r2SCAN run on La₂(CN₂)NCl [Cmmm] finished: phonon thermal conductivity κph in the direction where it is highest, from the Boltzmann equation with r2SCAN at 300 K = 5.97 W m⁻¹ K⁻¹
DD-r²SCANH run on neodymium scandium bromide (NdScBr₃) [C2/m] (remark: 4f levels left out) finished: calculated energy gap = 1.21 eV
HSE06 run on CsCrO₃F (cesium fluorochromate) [Cc] finished: calculated smallest direct gap = 4.44 eV
r2SCAN run on TlCdF₃ (thallium cadmium fluoride) [Pm3̄m] finished: bulk modulus B0 = 70 GPa; vs experiment: bulk modulus = 59.93 GPa (perovskite (cubic), 298 K, adiabatic, ultrasonic pulse)
r2SCAN run on Sc-Pd-Al compound Sc₂PdAl [Fm3̄m], (111) slab finished: work function Φ = 3.20 eV
G0W0@r²SCAN run on titanium vanadium nitride (TiV₃N₄) [Pm3̄m] finished: G0W0 quasiparticle lifetime of electrons 2 eV above the Fermi level = 2.4 fs, electron IMFP at 2 eV (G0W0) = 0.6 nm, electron IMFP at 5 eV (G0W0) = 0.253 nm, G0W0 quasiparticle lifetime of holes 2 eV below the Fermi level = 1.3 fs, G0W0 hole inelastic mean free path at 2 eV = 0.8 nm
r2SCAN run on Ru-Tc-Ga compound Ru₂TcGa [Fm3̄m], (311) slab finished: surface energy γ = 2.64 J m-2
r²SCAN+rVV10 run on SrSiN2 [P21/c] finished: ΔHf = -1.46 eV/atom
r²SCAN+rVV10 run on magnesium cadmium selenide (MgCdSe₂) [Pmn2₁], (100) slab finished: surface energy γ = 0.55 J m-2
r2SCAN run on zircon-type tantalum borate finished: ΔHf = -2.93 eV/atom
r²SCAN+rVV10 run on Cd₄TeSeS₂ [I4̄2m] finished: phonon thermal conductivity κph in the direction where it is highest, from the Boltzmann equation with r2SCAN at 300 K = 4.36 W m⁻¹ K⁻¹
r²SCAN, from the optical spectrum run on palladium selenide (Pd₇Se₂) [P2₁/c] finished: free-carrier plasma frequency ωp = 2.42 eV
r2SCAN run on Hf₆CN₅ [C2/m] finished: average volume per atom = 11.8 Å³ per atom
HSE06 with spin-orbit coupling where it matters, at 300 K run on magnesium zinc selenide (MgZn₂Se₃) [Cc] finished: conduction-band DOS effective mass from HSE06 = 0.16 m_e
DD-r²SCANH with spin-orbit coupling run on indium tungsten oxide (In₆WO₁₂) [R3̄] finished: excess of the smallest direct bandgap over the fundamental bandgap at the DD-r2SCANH level = 0.00 eV
Eliashberg theory (on r²SCAN's linear response, with PBEsol's spin-orbit correction) run on Lu₂AsTe [R3̄m] finished: electronic heat capacity coefficient calculated with r2SCAN, after any correction for spin-orbit interaction = 4.50 mJ/(mol K²), r2SCAN superconducting critical temperature from the anisotropic Eliashberg equations with any spin–orbit coupling (SOC) correction applied = 0.0 K, EPC constant λ = 0.32, isotropic Migdal–Eliashberg critical temperature = 0.0 K, λep⟨(ħω)²⟩ in r²SCAN, including any correction for spin–orbit coupling = 63 meV², logarithmic average phonon frequency ω_log in r2SCAN, including any spin-orbit correction = 11.9 meV
r2SCAN run on yttrium nickel sulfide (Y₄NiS₃) [R3̄m] finished: G-modulus = 43 GPa, elastic modulus = 109 GPa
Eliashberg theory (on r²SCAN's linear response, with PBEsol's spin-orbit correction) run on lanthanum thorium nitride (LaThN₂) [R3̄m] finished: λep⟨(ħω)²⟩ in r²SCAN, including any correction for spin–orbit coupling = 443 meV², logarithmically averaged phonon energy ħω_log = 24.9 meV
anisotropic Eliashberg theory in r²SCAN run on LaZnGa3 [I4mm], spin-orbit: if heavy finished: r2SCAN superconducting critical temperature from the anisotropic Eliashberg equations with any spin–orbit coupling (SOC) correction applied = 0.0 K
PBEsol run on praseodymium silicide (Pr₅Si₄) [P4₁2₁2] finished: G-modulus = 32 GPa, elastic modulus = 83 GPa
r2SCAN run on scandium indium sulfide (Sc₂InS) [R3̄m] finished: electrical resistivity due to phonon scattering at 300 K in the direction of highest conductivity (r²SCAN plus any spin-orbit coupling correction) = 25.12 micro-ohm cm
HSE06 run on C-type erbium disilicate (remark: without LO-TO splitting) finished: ω_max(Γ) = 1097 cm⁻¹
r2SCAN run on GaSiO3 [I41/a] finished: average volume per atom = 15.7 Å³ per atom
r2SCAN run on Zr4ON3 [Cmmm] finished: ρ = 7.25 g/cm³, signed distance to the hull of all other phases (positive above) = 78 meV per atom, atomization energy per atom = 7.11 eV/atom, electronic DOS g(EF) = 0.34 per eV per atom